cubic LaAlO3 (space group Pm-3m) by rSCAN → m_e* 0.55 m₀
SiGeO4 (space group F-43m) by LAK → m_e* 0.51 m₀
SnHfO4 (space group #113), -1.5% uniaxial strain along [110] by r2SCAN meta-GGA → m_e* 0.44 m₀
α-GaAsO4 (space group P3121), +1% biaxial strain in the (0001) plane by DFT (PBE) → m_e* 0.45 m₀
SnS, sheet, +0.75% biaxial strain in its plane by r2SCAN meta-GGA (remark: doubtful: it relaxed to a cell whose proportions differ from the given one's by over 8%) → m_e* 0.28 m₀
cubic RbPbBr3 (space group #221), on the lattice of CsPbBr3 by DFT (PBEsol) → m_e* 0.19 m₀
Al3AsSb2 (space group P3m1) by DFT (PBEsol) → m_e* 0.10 m₀
CaSrTi2O6 (space group #99) by GLLB-SC (remark: doubtful) → m_e* 0.85 m₀
SnSi5C6 (space group #157) by DFT-LDA → m_e* 0.39 m₀
LaYAl2O6 (space group P4/mmm) by DFT (PBE) → m_e* 0.52 m₀
TiSiO4 (space group P2) by AM05 (remark: doubtful) → m_e* 5.49 m₀
Cs2RbYCl6 (space group #225) by GLLB-SC → m_e* 0.48 m₀
BaPbTi2O6 (space group #107), +1.6% biaxial strain in the (001) plane, other dimensions held by DFT (PBEsol) (remark: doubtful) → m_e* 0.71 m₀
21R-SiC by PBE+D3(BJ) → m_e* 0.52 m₀; vs measured: SiC (phase not stated): electron mass 0.6 m_e (mean value)
ordered Mg0.25Zn0.75O (space group #8), -3% biaxial strain in the (100) plane by DFT (PBE) → m_e* 0.21 m₀
In2SnO5 (space group #62) by DFT (PBEsol) → m_e* 0.19 m₀
WCrO6 (space group Amm2) by r²SCAN+rVV10 → m_e* 0.60 m₀
spinel Y2CdS4 (space group #227) by DFT (PBEsol) → m_e* 0.22 m₀
CaMgAsI (space group #25) by DFT (PBE) → m_e* 0.21 m₀
Sn2BiTaO6 (space group #38) by DFT-LDA → m_e* 0.89 m₀
Sr2SnPbO6 (space group #225) by LAK → m_e* 0.13 m₀
Cd3Ga2SnO8 (space group #8), +1% biaxial strain in the (100) plane by DFT (PBE) → m_e* 0.13 m₀
CaBrCl (space group #10), +2.4% biaxial strain in the (001) plane, other dimensions held by DFT (PBE) → m_e* 0.60 m₀
KLaTi2O6 (space group #123), +2% biaxial strain in the (001) plane, other dimensions held by DFT-LDA (remark: doubtful) → m_e* 0.60 m₀
TlVC2 (space group #160) by AM05 → m_e* 0.21 m₀
SnGeO4 (space group I41/a) by optB88-vdW → m_e* 0.14 m₀
TiWO5 (space group I4mm) by DFT-LDA (remark: doubtful) → m_e* 0.35 m₀
Cd4SnSiO8 (space group #216) by LAK → m_e* 0.23 m₀
La2YAl3O9 (space group #164) by WC → m_e* 0.49 m₀
Sn2GeSi5 (space group Cm) by LAK (remark: doubtful: the gap is so narrow that the bands may be inverted) → m_e* 0.24 m₀
ZrSnO4 (space group #7) by SCAN → m_e* 0.54 m₀
Pb3HfTi2O9 (space group #65) by SCAN (remark: doubtful) → m_e* 0.76 m₀